corundum-type In2S3; r2SCAN; highest phonon frequency 341 cm-1; mean phonon frequency 189 cm-1; Debye temperature of the mean phonon frequency 362 K; widest phonon gap 0 cm-1; zero point energy 35.1 meV/atom; isochoric specific heat at 298 K 0.353 J/(g K)
triclinic CuMgP2O7 (P-1); r2SCAN; highest phonon frequency 1248 cm-1; highest longitudinal phonon frequency at gamma 1248 cm-1; mean phonon frequency 502 cm-1; Debye temperature of the mean phonon frequency 964 K; widest phonon gap 189 cm-1; zero point energy 93.4 meV/atom
monoclinic KBe2B3O7 (C2/c); r2SCAN; highest phonon frequency 1548 cm-1; highest longitudinal phonon frequency at gamma 1528 cm-1; mean phonon frequency 624 cm-1; Debye temperature of the mean phonon frequency 1196 K; widest phonon gap 87 cm-1; zero point energy 116.0 meV/atom
tetragonal FeSc(AsO4)2 (I-4m2); r2SCAN+U; highest phonon frequency 969 cm-1; highest longitudinal phonon frequency at gamma 947 cm-1; mean phonon frequency 403 cm-1; Debye temperature of the mean phonon frequency 773 K; widest phonon gap 231 cm-1; zero point energy 75.0 meV/atom